DFT results

| Formula | System | Functional | Remark | Integral adsorption energy per HF, starting from the uncovered film (negative for exothermic uptake) [eV] |
|---|---|---|---|---|
| T-phase (P42/nmc) Hf0.5Zr0.5O2 (110) film with 6 layers of metal ions and vacuum on both sides | 3.6 x 3.6 x 5.2 Å reference cell for hkl, interleaved Hf and Zr planes, top and bottom surfaces each with 2 HF adsorbed per 26 Å² cell | r2SCAN+rVV10 | not checked against measurements; the bare film is only metastable; it may have no barrier to the lower form; only metastable | -2.633 |